When the (010) surface of Ni3SnP4O16 (Pm, #6) (outermost layer 2 O, subsurface Ni2P2O4 and, on the other side, outermost layer O, subsurface O and NiSnP2O4) is calculated with DFT (r2SCAN), the mean specific surface energy is 0.54 J/m2 and the mean direction-averaged surface stress (tensile positive) is -0.4 N/m.
We ran r²SCAN with HSE06 band edges on a substitutional Zr impurity at the Sc site (ZrSc) in TiSc2CaO6 (R3, #146) (site 3a at 0 0 0.22, in the growth that favours it most) (remark: further charges may be stable) and found that its formation energy E_f of the defect with charge +1 for a Fermi level at the top of the valence band is -4.20 eV and its formation energy E_f of the defect with charge 0 for a Fermi level at the top of the valence band is -0.07 eV.
When the (010) surface of AlMgF5 (Immm, #71) (outermost layer F, subsurface MgAlF3, from the bulk band edges) is calculated with DFT (r2SCAN), the IP is 9.91 eV.
We ran DFT (r2SCAN) on the (001) surface of Tm2Mo3Si4 (P21/c) (ending in half a plane of Mo over Tm) and found that its WF is 3.58 eV.
When a Ca vacancy defect (VCa) in Ca2Sb2S5 (P21/c, #14) (site 4e at 0.33 0.23 0.17, in the growth that favours it most) is calculated with r²SCAN+rVV10 with HSE06 band edges, the formation energy ΔE_f with the Fermi level at the center of the bandgap is 0.47 eV.
When the (001) surface of MnCoYBaO5 (Pm, #6) (outermost layer Ba, subsurface O) is calculated with DFT (r2SCAN), the WF is 1.90 eV.
We ran r²SCAN+rVV10 on a neutral Hg vacancy defect (VHg) in ordered Mg0.2Hg0.4Cd0.4Se (I-4m2, #119) (Hg-rich) and found that its defect formation enthalpy ΔH_f is 2.01 eV.
We ran hybrid DFT (HSE06) on a C–Mg defect pair (CAl–MgAl) in alpha-Al2O3 (remark: C_Al–Mg_Al(-6) can rearrange into a lower defect; C_Al–Mg_Al(-6) has rearranged away from the named sites; the host may rearrange around C_Al–Mg_Al(-6); some electrons of C_Al–Mg_Al(-6) may be the host's own; C_Al–Mg_Al(-6) may not be converged) and found that its total spin moment for q = -6 is 0 μB.